First-principles data

O-doped Σ5 (210)[001] symmetric tilt grain boundary in bcc W, 1.11 solute atoms/nm² by r2SCAN meta-GGA (remark: this method missed its lab check) -> segregation energy at the most stable site, relative to the most stable site in bulk W (negative = bound) -3.41 eV